amorphous SiO2 with 4.1 OH per nm², reaction O-H* + Hf(OtBu)4 → O-Hf(OtBu)3* + tBuOH (Hf(OtBu)4 = tetrakis(tert-butoxo)hafnium) at a full inhibitor layer of trimethoxy(propyl)silane (bound by Si(nPr)(OMe)3 + H* → SiC5H13O2* + CH4O; 2.8 per nm²), less one molecule per cell,, 1.45 nm² cell | rev-vdW-DF2//r²SCAN+rVV10 (remark: not checked against measurements; one patch of a glass that a learned potential made; the slab has a lower form) | energy of the transition state with respect to the separated reactants 1.03 eV | energy change of reaction from isolated reactants to adsorbed products 0.81 eV | ΔE<sub>rxn</sub> (separated reactants → separated products) 0.80 eV